Calculated properties

Q: What does HSE06 give for the Pt-Ag compound Pt3Ag (space group No. 166)?
A: The calculated bandgap is 0.0 eV.

Q: What does rev-vdW-DF2 give for a neutral Cd vacancy (site 5 of 5) in Cd5MgSe2Te4 (space group No. 156) (36-atom cell) (remark: doubtful: the moment doesn't fit the electron count, so bands are partly filled on this k-mesh)?
A: The net μ_spin per cell is 1.115 μB and the largest atomic spin magnetic moment is 0.133 μB.